rev-vdW-DF2//r2SCAN+rVV10 run on hydroxylated α-cristobalite SiO₂(101) surface with a single-silanol density of 4.9 OH/nm², etch step (*O)3Si(OH) + HF(g) + HF(g) → (*O)2SiF(OH) + *OH + HF(g) (HF breaking the Si-O back bond, with a second HF as the proton's relay), 1.63 nm² surface cell (remark: not checked against measurements; a better way to the gas may need less) finished: E_des of the gaseous product = 0.57 eV
LAK on r2SCAN+rVV10 geometries run on 2H polytype of MoSe₂ (P63/mmc) with vanadium replacing 12.5% of the molybdenum (2.0×10²¹ dopant atoms per cm³), layered crystal in bulk form, neutral dopant superlattice, r2SCAN+rVV10 cell parameters of the undoped host, SOC excluded (remark: not checked against measurements) finished: mean energy of the minority-spin V d level in the conduction band (above the valence band edge) = 1.88 eV, bottom of the minority-spin V d level in the conduction band (above the valence band edge) = 1.27 eV, top of the minority-spin V d level in the conduction band (above the valence band edge) = 2.36 eV, minority-spin V d-level occupancy in the CB = 0.0 %, share on V of the minority-spin V d level in the conduction band = 36 %
r2SCAN+rVV10 with PBEsol's Born charges and ε∞ run on rutile TiO2 with 1 Te for Ti in 8 formula units, stress-free, space group Cm, the ideal rutile cell's axes a ≤ b, single domain at 0 K and fixed strain (remark: this method missed its lab check; a very soft mode makes the permittivity uncertain along one axis; functionals disagree over twofold along one direction; functionals disagree on whether it's polar; the cell is polar, so this may be a frozen ferroelectric's response; undoped rutile TiO2 comes out much too soft) finished: average static dielectric constant = 444, static relative permittivity along the a axis = 182, static dielectric constant along b = 182, static dielectric tensor component ε_cc = 970
r2SCAN + T-matrix and Boltzmann transport run on silicon-I, C interstitial defect (Cᵢ), q = +1, 1 unpaired spin, without phonon-carrier scattering (remark: this method missed its lab check on dopants that give free carriers; leaves out scattering by the defect's spin or reorientation; rough, as it's largely extrapolated to long waves) finished: κ_lat(300 K) at a defect concentration of 1×10²¹ cm⁻³ = 29.2 W/(m K)
unimolecular rate theory on ωB97M-V//PBE0-D3(BJ) run on gaseous Al(CH3)F2, 10 Pa partial pressure, N₂ buffer gas at 100 Pa (remark: this method missed its lab check on main-group rates) finished: upper-limit log10 k_tot (k_tot in s⁻¹), single-step unimolecular dissociation, all channels, 100 °C = -33.6, upper-limit log10 k_tot (k_tot in s⁻¹), single-step unimolecular dissociation, all channels, 200 °C = -22.8, upper-limit log10 k_tot (k_tot in s⁻¹), single-step unimolecular dissociation, all channels, 300 °C = -15.9, upper-limit log10 k_tot (k_tot in s⁻¹), single-step unimolecular dissociation, all channels, 400 °C = -11.2, temperature where the upper bound to the summed rate of one-step unimolecular decomposition pathways equals 0.01 s⁻¹ = 785 °C
ωB97M-V//ωB97X-D3(BJ) run on SiCl₃⁻ formation via the gas-phase ion-pair process Si(SiCl₃) + e → SiCl₃⁻ + Si⁺ + e (remark: not checked against measurements) finished: minimum energy thermochemically required for the reaction at 0 K = 7.67 eV
rev-vdW-DF2 run on reaction Ni(EtCp)2* → Ni(cyclo[C(CHCH3)CHCHCHCH])(EtCp)* + H* on Ni/Si-terminated NiSi(111) (remark: this method puts whole depositions too far uphill) finished: reaction energy for separately adsorbed reactants and products = -1.63 eV
RPBE ΔSCF on r2SCAN+rVV10 geometries run on TiSi₂(001) (Strukturbericht C54, clean surface), Cl atom (bonded to Si, and to Ti of the surface) of intact adsorbed SiMe3Cl, at a coverage of 0.64/nm² (remark: its lab check passed, but had no case like this; the thin slab distorts; the surface is metastable, as it has a lower form; at best metastable, as a reacted form is lower) finished: Cl 2p3/2 BE (vs. E_F, one-point calibration to experiment) = 200.69 eV